ordered Hf₀.₆Zr₀.₄Se₂ (P3̄m1), +1% biaxial strain parallel to (0001)
functional: r2SCAN+rVV10
lowest optical phonon at the zone centre (negative if imaginary): 12.45 cm⁻¹

LiMgAlF₆ (P312)
functional: PET-MAD-S 1.6 (machine-learned potential)
lowest optical phonon at the zone centre (negative if imaginary): 191.4 cm⁻¹

Rb4GaTaF12 (P-3m1)
functional: PET-MAD-S 1.6 (machine-learned potential)
lowest optical phonon at the zone centre (negative if imaginary): 47.22 cm⁻¹

Hg2Cd3S4Se (R3m)
functional: PET-MAD-S 1.6 (machine-learned potential)
lowest optical phonon at the zone centre (negative if imaginary): 19.62 cm⁻¹

fluorite-type NiSi₂, +1% biaxial strain parallel to (111)
functional: SevenNet-l3i5 (machine-learned potential)
lowest optical phonon at the zone centre (negative if imaginary): 255.0 cm⁻¹

Ga₂CS (R3m)
functional: PBEsol
lowest optical phonon at the zone centre (negative if imaginary): 100.7 cm⁻¹

Ti₈CN₇ (Cmmm)
functional: PET-OMat-S (machine-learned potential)
lowest optical phonon at the zone centre (negative if imaginary): 147.5 cm⁻¹

Mo₂CoNi (P4/mmm)
functional: PET-OMat-S (machine-learned potential)
lowest optical phonon at the zone centre (negative if imaginary): 122.3 cm⁻¹

rutile TiO₂ (P4₂/mnm), -3% biaxial strain parallel to (100)
functional: PET-MAD-S 1.6 (machine-learned potential)
lowest optical phonon at the zone centre (negative if imaginary): 102.3 cm⁻¹

HfTiN (Pmn21)
functional: PET-OMAD-S (machine-learned potential)
lowest optical phonon at the zone centre (negative if imaginary): 111.4 cm⁻¹

CdZnAl₄O₈ (Cm)
functional: SevenNet-0 (machine-learned potential)
lowest optical phonon at the zone centre (negative if imaginary): 67.00 cm⁻¹

Mg₃Al₄ (C2/m)
functional: PET-MAD-S 1.6 (machine-learned potential)
lowest optical phonon at the zone centre (negative if imaginary): 113.9 cm⁻¹

PdCo₄Si₁₀ (I4/mmm)
functional: MACE-MPA-0 (machine-learned potential)
lowest optical phonon at the zone centre (negative if imaginary): 77.07 cm⁻¹

LiGaS₂ (P3m1)
functional: PBEsol
lowest optical phonon at the zone centre (negative if imaginary): 71.75 cm⁻¹

HfSSe (P3̄m1)
functional: LDA
lowest optical phonon at the zone centre (negative if imaginary): 24.10 cm⁻¹

ordered Si₀.₅Ge₀.₅ (Imm2), -2.25% biaxial strain parallel to (100)
functional: Tersoff (force field)
lowest optical phonon at the zone centre (negative if imaginary): 151.4 cm⁻¹

LiNaClBr (R3m)
functional: PBEsol
lowest optical phonon at the zone centre (negative if imaginary): 90.51 cm⁻¹
mean electronic relative permittivity: 3.009

Sc₃LaB (Pm3̄m), using the Sc₃LaN cell parameters
functional: MACE-MPA-0 (machine-learned potential)
lowest optical phonon at the zone centre (negative if imaginary): 65.38 cm⁻¹

Nb3WO8 (C2/m)
functional: PET-OMat-S (machine-learned potential)
lowest optical phonon at the zone centre (negative if imaginary): -136.4 cm⁻¹

TiW (Cmmm), +0.8% biaxial strain in the (010) plane
functional: MACE-MPA-0 (machine-learned potential)
lowest optical phonon at the zone centre (negative if imaginary): 137.6 cm⁻¹

WSSe (R3m), -0.75% biaxial strain in the (0001) plane
functional: PBE+D3(BJ)
lowest optical phonon at the zone centre (negative if imaginary): 202.0 cm⁻¹

Na₃BiO₄ (Cmmm)
functional: PBEsol
lowest optical phonon at the zone centre (negative if imaginary): 34.23 cm⁻¹

LiCd (Fd3̄m), using the LiAl cell parameters
functional: PBE
lowest optical phonon at the zone centre (negative if imaginary): 151.4 cm⁻¹

Ge₂ScSb₃Te₄Se₄ (Cm)
functional: PET-OMAD-S (machine-learned potential)
lowest optical phonon at the zone centre (negative if imaginary): -85.01 cm⁻¹